First-principles data

r2SCAN meta-GGA predicts that LuMn2Si2 [I4/mmm, No. 139] has a bare Drude plasma energy of 3.45 eV, a lowest bare plasma energy over all polarisations of 3.32 eV, a lowest plasmon energy of 17.54 eV, an absorptance averaged over the solar spectrum in the opaque limit of 47 %, a luminous transmittance of a 10 nm thick film of 27 % and a hyperbolic bandwidth of 0.00 eV.
r2SCAN meta-GGA predicts that CaPrO(BO3) [Pnma, No. 62] has an E_form of -3.3 eV per atom.
r2SCAN meta-GGA predicts that Ti6C2O2N [C2/m, No. 12] has a closest Ti–N contact distance of 2.05 Å, a closest Ti–C contact distance of 2.07 Å and a closest Ti–O contact distance of 2.16 Å.
r²SCAN+U gives RbNaNpBr6 [P-31c, No. 163] a saturation magnetisation μ_0M_s of 0.098 T.
r²SCAN+rVV10 gives Ca2YbCu2O4Br2 [I4/mmm] a total DOS at the Fermi energy calculated with SOC of 0.59 per eV per atom.
r²SCAN+U gives Cu2FeAlO4 [P-3m1] an E_form of -1.8 eV per atom.
r2SCAN meta-GGA predicts that L10 TiGa [P4/mmm] has a calculated band gap Eg of 0.0 eV.
r2SCAN meta-GGA gives ZrSb(PO4)3 [R3c, No. 161] an EFG tensor eigenvalue Vzz for Zr of 5.04 ×10²¹ V/m², a quadrupole asymmetry parameter for zirconium of 0.00, a size of the Zr NMR quadrupolar coupling CQ of 21.4 MHz, a highest pure quadrupole resonance frequency of zirconium of 6.43 MHz, an EFG tensor eigenvalue Vzz for Sb of -0.44 ×10²¹ V/m² and a quadrupole asymmetry parameter for antimony of 0.00.